{"compound": "monoclinic LaMnO4Rh", "space_group": "P21/c, no. 14", "method": "r2SCAN+U", "calculated least direct gap [eV]": 1.07}
{"compound": "orthorhombic As2Ba2Co", "space_group": "Ibam, no. 72", "method": "hybrid DFT (HSE06)", "calculated least direct gap [eV]": 1.39}
{"compound": "monoclinic C2CrMgO6", "space_group": "C2/m, no. 12", "method": "HSE06+D3", "calculated least direct gap [eV]": 3.45, "density [g/cm³]": 2.91}
{"compound": "monoclinic S3Sn", "space_group": "P21/m, no. 11", "method": "hybrid DFT (HSE06)", "calculated least direct gap [eV]": 0.89}